DFT results

compound, symmetry, system, theory, result
(001) ZrGeO4 surface, "I41/a, #88", 2 O termination above ZrGe, DFT (r2SCAN), E − E_VBM of occupied surface states 0.11 eV; half the trace of the surface stress tensor (tensile positive) 3.4 N/m
(001) Ba4B2ON4 surface, "Cmce, #64", Ba termination above 2 N, DFT (r2SCAN), E − E_VBM of occupied surface states 0.23 eV; energy of the lowest unoccupied surface state below the CBM 0.49 eV; half the trace of the surface stress tensor (tensile positive) -0.7 N/m